DFT results

BaIrF6 (R-3m) / DFT (PBEsol) / enthalpy of formation -2.45 eV/atom
ZrMnRh2 (P4/mmm) / revTPSS (remark: doubtful: it includes the strain energy of another functional's geometry) / enthalpy of formation -0.61 eV/atom